DFT results

According to r2SCAN, Y3LuB4 (Cm) (-1.6% biaxial strain in the (001) plane) has a first-shell Y bond distance (max.) of 2.701 Å and a strain perpendicular to the (001) plane of 0.904 %.
At the HSE06 level, monoclinic yttrium oxide (C2/m, no. 12) (+2.25% uniaxial deformation along [100]) shows a first-shell Y bond distance (max.) of 2.776 Å and a mean ε_trans of -0.613 %.
According to r2SCAN, B2 Ni1 Y1 (Amm2, no. 38) (at 6 gigapascals) has a first-shell Y bond distance (max.) of 3.095 Å and a relative volume variation of -4.129 %.
According to r2SCAN, C4 Ca1 Y1 (Cmmm, no. 65) (+3% uniaxial deformation along [001]) has a first-shell Y bond distance (max.) of 2.792 Å and a mean ε_trans of -0.355 %.
At the r2SCAN level, In1 N4 Sc1 Y2 (Cmmm, no. 65) (at 2.5 gigapascals) shows a first-shell Y bond distance (max.) of 2.371 Å and a relative volume variation of -1.350 %.